Calculations on monoclinic W3MoO12 (space group Pm) with GGA-PBEsol yield a cell volume per atom of 14 Å³/atom.
With WC, we obtain for tetragonal Cr2La2O3Se2 (space group I4/mmm) (remark: not the ground state) a near-Fermi-level density of states (DOS, window half-width ≈ 0.2 eV) of 0.352 states/eV per atom, a spin polarization P close to the Fermi level of 83.21 % and a maximum atom-resolved spin moment of 3.748 Bohr magnetons.
With GGA-PBEsol, we obtain for rhombohedral Zn3Hg2S3Se2 (space group R3m) a lowest optical phonon frequency at Γ (imaginary shown as negative) of 20.84 1/cm.
With GGA-PBEsol, we obtain for tetragonal Ga2NP (space group P-4m2) (remark: without LO-TO splitting) a highest optical phonon frequency at Γ of 534 1/cm.
With OFR2, we obtain for Cu2Sb-type AlMnGe (space group P4/nmm) a near-Fermi-level density of states (DOS, window half-width ≈ 0.2 eV) of 0.345 states/eV per atom, a spin polarization P close to the Fermi level of 29.32 % and a maximum atom-resolved spin moment of 2.231 Bohr magnetons. As measured, it has an ordered moment of 1.7 μB (Cu2Sb type, for Mn, M(I) site).
With r²SCAN, we obtain for zinc-blende BN (-1% uniaxial strain along [111]) a lattice parameter a of 3.603 Å, a mass density of 3.524 g/cc, an avg. NN distance rNN of 1.550 Å, a shortest bond length from N to its first coordination sphere of 1.550 Å, a maximum distance from N to its first-shell neighbors of 1.564 Å and a mean transverse normal strain of 0.076 %. Experiment gives unstrained BN (cubic (fcc), F-43m) a = 3.615 Å. Experiment gives unstrained BN (cubic, zincblende, F-43m) a density of 3.48 g/cm³ (theoretical density).
With PET-OMat-S+D3(BJ) (machine-learned potential), we obtain for tetragonal Ga3In2N5 (space group I-4m2) a lowest optical phonon frequency at Γ (imaginary shown as negative) of 84.04 1/cm.
Calculations on Be2SSe (space group P-4m2) (at 3 GPa) with r²SCAN (remark: without LO-TO splitting) yield a highest optical phonon frequency at Γ of 651 1/cm.